Compound  Space group  System  Theory  Remark  Result
Al(CH3CH(CH2)CH3)Cl* → AlCl* + CH3CH(CH2)CH3* on the Al/Co-terminated CoAl(110) surface  -  -  rev-vdW-DF2  this method missed its lab check  activation barrier relative to the adsorbed reactant 0.42 eV
non-crystalline In–Ga–Zn oxide with [In]:[Ga]:[Zn] = 2:1:2  -  Zn atom (bonded to 5 O; 3.76 Å from the defect) at an O vacancy holding one H (charge -1; as H on metal; the missing O was bonded to 1 In, 1 Ga and 1 Zn; nearest metals Ga at 1.9 Å, Zn at 1.9 Å, In at 2.2 Å, In at 3.5 Å and Ga at 3.5 Å)  r²SCAN  not checked against measurements; a learned potential made the glass; it may ionize in a larger cell; metals trap two of the electrons, and in HSE06 such forms are almost never as stable as charge +1; without the cell's charged background, about 0.2 eV higher per unit of positive charge; with the core hole its sign may differ  Zn 1s XPS binding energy shift (initial-state approximation) referenced to the mean of all Zn sites in the defect-free film -0.53 eV; initial-state Zn 1s core-level binding energy shift relative to the same atom in the defect-free structure 0.08 eV
tungsten  Im-3m  W-site Ca at the energy barrier top for 1/2[11-1] shear on (112)  PBEsol on r2SCAN geometries  not checked against measurements  segregation energy at the site closest to the fault plane (negative = bound) -0.841 eV
the gas-phase dissociative ionization e⁻ + Ru(allyl)Br(CO) → Ru(allyl)(CO)⁺ + Br + 2 e⁻  -  -  B2GP-PLYP-D3(BJ)//ωB97X-D3(BJ)  not checked against measurements  0 K thermochemical limit for the reaction 10.61 eV